Calculated properties

Task: estimate the GGA-PBEsol result for wurtzite GaN with Be on 25% of the cation sites and Ge on 25% of the cation sites (stress-free, one quasi-random Ga24Be12Ge12N48 cell, single domain) (remark: not checked against measurements).
Answer: e33 0.55 C/m², e31 -0.29 C/m², e15 -0.19 C/m² and thin-film piezoelectric stress constant e31,f (clamped) -0.41 C/m²

Task: estimate the HSE result for silicon-doped wurtzite Zn₀.₆₇Mg₀.₃₃O (2.08% of the cation sites) with 2.08% compensating cation vacancies (cell and ions relaxed to zero stress, one Zn₃₀Mg₁₆SiO₄₈ SQS cell, single ferroelectric domain) (remark: not checked against measurements).
Answer: e33 1.35 C/m², e31 -0.56 C/m², e15 -0.40 C/m² and thin-film piezoelectric stress constant e31,f (clamped) -1.23 C/m²

Task: estimate the DFT-LDA result for wurtzite ZnS doped with 41.7% Cd on the cation sites (cell and ions relaxed to zero stress, one Zn₂₈Cd₂₀S₄₈ SQS cell, single ferroelectric domain) (remark: not checked against measurements).
Answer: e33 0.32 C/m², e31 -0.21 C/m², e15 -0.15 C/m² and thin-film piezoelectric stress constant e31,f (clamped) -0.34 C/m²

Q: What does HSE give for HfO₂ (polar orthorhombic, No. 29) doped with Mg and W on 6.25% and 6.25% of the cation sites respectively (stress-free, one Hf₂₈Mg₂W₂O₆₄ SQS, monodomain, 1 = long axis, 3 = polarization direction with fluorite as the nonpolar reference) (remark: not checked against measurements)?
A: The e33 is -1.48 C/m², the e31 is -2.65 C/m², the e32 is -1.55 C/m², the e15 is -0.45 C/m² and the e24 is 0.51 C/m².

Q: What does r2SCAN+rVV10 give for Hf₀.₅Zr₀.₅O₂ in the polar orthorhombic (Pca2₁) phase with anion-site N (3.12%) and compensating vacancies on 1.56% of the O sites ((111) film, +2% biaxial strain, Hf₁₆Zr₁₆O₆₁N₂ SQS cell, single domain, axis 1 = long axis, axis 3 ∥ P (fluorite reference)) (remark: not checked against measurements)?
A: The e33 is -1.18 C/m², the e31 is -2.21 C/m², the e32 is -1.70 C/m², the e15 is -0.37 C/m² and the e24 is 0.63 C/m².

Q: What does GGA-PBEsol give for ZrO₂ (Pca2₁) doped with Sn at 6.25% of the cation sublattice ((111) film, 0% biaxial strain, Zr₃₀Sn₂O₆₄ SQS cell, single domain, axis 1 = long axis, axis 3 ∥ P (fluorite reference)) (remark: not checked against measurements)?
A: The e33 is -1.92 C/m², the e31 is -2.20 C/m², the e32 is -2.02 C/m², the e15 is -0.35 C/m² and the e24 is 0.66 C/m².

Task: estimate the DFT-LDA result for wurtzite GaN co-doped with Sr (16.7% of cation sites) and Sn (16.7% of cation sites) (cell and ions relaxed to zero stress, one Ga₃₂Sr₈Sn₈N₄₈ SQS cell, single ferroelectric domain) (remark: not checked against measurements; the gap is narrow, which makes responses unsure; linear only in small strains; functionals disagree widely).
Answer: e33 0.67 C/m²

Task: estimate the r2SCAN+rVV10 result for wurtzite GaN co-doped with Sr (25% of cation sites) and Ti (25% of cation sites) (cell and ions relaxed to zero stress, one Ga₂₄Sr₁₂Ti₁₂N₄₈ SQS cell, single ferroelectric domain) (remark: not checked against measurements).
Answer: e33 1.17 C/m², e31 -0.34 C/m², e15 -0.27 C/m² and thin-film piezoelectric stress constant e31,f (clamped) -0.91 C/m²

Task: estimate the r²SCAN result for the polar Pca2₁ phase of HfO₂ with 3.12 cat.% La and H on 1.56% of anion sites (stress-free, one Hf₃₁LaO₆₃H SQS, monodomain, 1 = long axis, 3 = polarization direction with fluorite as the nonpolar reference) (remark: not checked against measurements).
Answer: e33 -1.30 C/m², e31 -1.87 C/m², e32 -1.45 C/m², e15 -0.31 C/m² and e24 0.58 C/m²

Task: estimate the GGA-PBEsol result for ferroelectric orthorhombic ZrO₂ (space group Pca21) with 1.56% of the anion sites occupied by S (zero stress, Zr₃₂O₆₃S supercell, single domain, axis 1 ∥ long axis, axis 3 ∥ P (fluorite reference)) (remark: not checked against measurements).
Answer: e33 -1.60 C/m², e31 -1.53 C/m², e32 -1.80 C/m², e15 -0.26 C/m² and e24 0.79 C/m²

Q: What does GGA-PBEsol give for scandium-doped ZrO₂ in the polar Pca2_1 phase, Sc on 12.5% of cation sites with compensating V_O on 3.12% of O sites ((111) film, 0% biaxial strain, Zr₂₈Sc₄O₆₂ SQS cell, single domain, axis 1 = long axis, axis 3 ∥ P (fluorite reference)) (remark: not checked against measurements; functionals disagree widely)?
A: The e33 is -0.24 C/m².

Q: What does r2SCAN+rVV10 give for polar orthorhombic (Pca21) Hf0.5Zr0.5O2 with Sr on 3.12% of the cation sites and Ta on 6.25% of the cation sites (stress-free, one quasi-random Zr15Hf14Ta2SrO64 cell, single domain, axis 1 the long one and 3 along the polarization as counted from fluorite) (remark: not checked against measurements)?
A: The e33 is -1.51 C/m², the e31 is -1.73 C/m², the e32 is -1.65 C/m², the e15 is -0.22 C/m² and the e24 is 0.75 C/m².

Task: estimate the r²SCAN result for ZrO₂ (polar orthorhombic, No. 29) doped with Mg and Mo on 6.25% and 6.25% of the cation sites respectively (stress-free, one Zr₂₈Mg₂Mo₂O₆₄ SQS, monodomain, 1 = long axis, 3 = polarization direction with fluorite as the nonpolar reference) (remark: not checked against measurements).
Answer: e33 -2.15 C/m², e31 -3.54 C/m², e32 -2.54 C/m², e15 -0.47 C/m² and e24 0.72 C/m²

Task: estimate the DFT-LDA result for barium-doped HfO₂ in the polar Pca2_1 phase, Ba on 6.25% of cation sites with compensating V_O on 3.12% of O sites ((111) film, -2% biaxial strain, Hf₃₀Ba₂O₆₂ SQS cell, single domain, axis 1 = long axis, axis 3 ∥ P (fluorite reference)) (remark: not checked against measurements).
Answer: e33 -2.30 C/m², e31 -1.20 C/m², e32 -2.01 C/m², e15 -0.21 C/m² and e24 0.52 C/m²

Task: estimate the r2SCAN+rVV10 result for scandium-doped wurtzite Zn₀.₆₇Mg₀.₃₃O (8.33% of the cation sites) with 4.17% compensating cation vacancies (cell and ions relaxed to zero stress, one Zn₂₆Mg₁₆Sc₄O₄₈ SQS cell, single ferroelectric domain) (remark: not checked against measurements; functionals disagree widely).
Answer: e33 2.55 C/m²

Task: estimate the DFT-LDA result for B4 AlN with 2.08% As occupancy of the anion site (no applied stress or strain, Al₄₈N₄₇As cell, mono-domain) (remark: not checked against measurements).
Answer: e33 1.66 C/m², e31 -0.65 C/m², e15 -0.36 C/m² and thin-film piezoelectric stress constant e31,f (clamped) -1.15 C/m²

Task: estimate the GGA-PBEsol result for wurtzite GaN co-doped with Mg (16.7% of cation sites) and Sn (16.7% of cation sites) (cell and ions relaxed to zero stress, one Ga₃₂Mg₈Sn₈N₄₈ SQS cell, single ferroelectric domain) (remark: not checked against measurements).
Answer: e33 1.05 C/m², e31 -0.50 C/m², e15 -0.34 C/m² and thin-film piezoelectric stress constant e31,f (clamped) -0.82 C/m²

Q: What does r2SCAN+rVV10 give for polar orthorhombic (Pca21) Hf0.5Zr0.5O2 with Pr on 12.5% of the cation sites and compensating vacancies on 3.12% of the O sites (stress-free, one quasi-random Hf14Zr14Pr4O62 cell, single domain, axis 1 the long one and 3 along the polarization as counted from fluorite) (remark: not checked against measurements)?
A: The e33 is -1.09 C/m², the e31 is -0.50 C/m², the e32 is -1.23 C/m², the e15 is 0.14 C/m² and the e24 is 0.70 C/m².

Q: What does HSE give for polar orthorhombic (Pca21) ZrO2 with La on 3.12% of the cation sites and H on 1.56% of the anion sites (stress-free, one quasi-random Zr31LaO63H cell, single domain, axis 1 the long one and 3 along the polarization as counted from fluorite) (remark: not checked against measurements)?
A: The e33 is -1.40 C/m², the e31 is -2.03 C/m², the e32 is -1.75 C/m², the e15 is -0.34 C/m² and the e24 is 0.60 C/m².

Task: estimate the DFT-LDA result for wurtzite ZnO with Cd on 8.33% of the cation sites ((0001) film at +3% biaxial strain, one quasi-random Zn44Cd4O48 cell, single domain) (remark: not checked against measurements).
Answer: e33 1.85 C/m², e31 -0.44 C/m², e15 -0.43 C/m² and thin-film piezoelectric stress constant e31,f (clamped) -1.69 C/m²

Task: estimate the HSE result for yttrium-doped wurtzite ZnO (12.5% of the cation sites) with 6.25% compensating cation vacancies (cell and ions relaxed to zero stress, one Zn₃₉Y₆O₄₈ SQS cell, single ferroelectric domain) (remark: not checked against measurements).
Answer: e33 1.40 C/m², e31 -0.26 C/m², e15 -0.34 C/m² and thin-film piezoelectric stress constant e31,f (clamped) -0.88 C/m²

Task: estimate the GGA-PBEsol result for ZrO₂ (polar orthorhombic, No. 29) doped with Ca and Nb on 6.25% and 12.5% of the cation sites respectively (stress-free, one Zr₂₆Nb₄Ca₂O₆₄ SQS, monodomain, 1 = long axis, 3 = polarization direction with fluorite as the nonpolar reference) (remark: not checked against measurements).
Answer: e33 -1.29 C/m², e31 -1.75 C/m², e32 -1.79 C/m², e15 -0.17 C/m² and e24 1.08 C/m²

Task: estimate the GGA-PBEsol result for wurtzite Zn0.67Mg0.33O with Ge on 4.17% of the cation sites and compensating vacancies on 4.17% of the cation sites (stress-free, one quasi-random Zn28Mg16Ge2O48 cell, single domain) (remark: not checked against measurements).
Answer: e33 1.49 C/m², e31 -0.53 C/m², e15 -0.42 C/m² and thin-film piezoelectric stress constant e31,f (clamped) -1.38 C/m²

Q: What does HSE give for the polar Pca2₁ phase of HfO₂ with 3.12 cat.% Y and H on 1.56% of anion sites (stress-free, one Hf₃₁YO₆₃H SQS, monodomain, 1 = long axis, 3 = polarization direction with fluorite as the nonpolar reference) (remark: not checked against measurements)?
A: The e33 is -1.25 C/m², the e31 is -1.77 C/m², the e32 is -1.37 C/m², the e15 is -0.29 C/m² and the e24 is 0.52 C/m².